{"compound": "orthorhombic HfZrTi2Ge4", "space_group": "Pmm2", "system": "m/n superlattice, m = 1, n = 1", "method": "GGA-PBE", "avg. distance from Zr to its 12 NNs [Å]": 3.009}